| Compound | Symmetry | System | Functional | Result |
|---|---|---|---|---|
| InYN2 | I41/amd | (001) slab, 11.6 Å thick film | LAK | ionization potential 3.86 eV |
| orthorhombic dimolybdenum carbide | - | - | PET-MAD-S 1.6 (machine-learned potential) | V/N 12.4 Å3/atom |
| ordered Mg0.5Cd0.5S0.5Te0.5 | P3m1 | - | PBE | V/N 29.8 Å3/atom |
| rutile-type iridium oxide | - | Fe_Ir, on 1 of 8 sublattice sites | LDA | density of states within about 0.4 eV of the Fermi energy 0.505 states/eV per atom; degree of spin polarisation around E_F -4.67 %; total spin magnetic moment of the cell 0.901 μB; maximum site-projected spin moment 0.890 μB |